[r2SCAN ΔSCF on r2SCAN+rVV10 geometries] α-cristobalite SiO2 (101) with silanol number αOH = 4.9 nm⁻² (single silanols), Si atom (in C2H6ClSi; bonded to 2 C and Cl, and to O of the surface) of the adsorbed product of the step O-H* + SiMe3Cl → O-SiMe2Cl* + CH4, adsorbed at an areal density of 0.61/nm² (remark: its lab check passed, but had no case like this; the product may have lower forms): Si 2p3/2 core-electron binding energy (CEBE) from the adsorbate-free substrate's vacuum level on a scale anchored to one measured line = 107.83 eV, Si 2p3/2 BE shift from the substrate signal = -0.82 eV, Si 2p3/2 core-level shift excluding final-state screening, relative to the same line of the substrate = -0.55 eV, relaxation contribution to the Si 2p3/2 chemical shift with respect to the substrate peak = -0.27 eV